DFT results

| Crystal | Space group | Theory | net spin moment [μB/atom] |
|---|---|---|---|
| Mg2Co12P7 | P-6 | r2SCAN | 0.19 |
| intermetallic CaCr₄Al₈ | No. 139 | r2SCAN | 0.00 |
| intermetallic Zr₄Pd₃Sn₄ | No. 215 | r2SCAN | 0.00 |
| Heusler Ru₂TiSn | - | r2SCANh | 0.00 |